Simulation summary

Crystal	Case	Method	Remark	Infrared intensity (per cell, field normal to the surface) [km/mol]
amorphous SiO2 with 4.1 OH per nm²	band of the bend of CH bonded to two C and Hf (mixed with the C-C stretch of CH bonded to two C and Hf; antisymmetric deformation of CH3 bonded to N; the highest in wavenumber of 6 such; 3 modes per cell) at the reacting site before the step O-H* + (O)2Hf(C5H5)(NMe2)* → (O)3Hf(C5H5)* + HNMe2 (earlier: HfCp(NMe2)3 binds at O-H and loses NMe2 as HNMe2, then the grafted group loses NMe2 as HNMe2 to another O-H), 1.5 nm² cell	r2SCAN+rVV10	not checked against measurements; one small patch, and a learned potential made the glass	0.5
amorphous InGaZnO4 with 6.9 OH per nm²	band of the antisymmetric Mo-O stretch of O bonded to Ga and Mo (mixed with the Ga-O stretch of O bonded to Ga and Mo; one mode per cell) at the reacting site after the step O-H* + O-MoO2Cl* → (O)2MoO2* + HCl (earlier: MoO2Cl2 binds at O-H and loses Cl as HCl), 1.2 nm² cell	DFT (PBEsol)	not checked against measurements; one small patch, and a learned potential made the glass; the product may have lower forms	11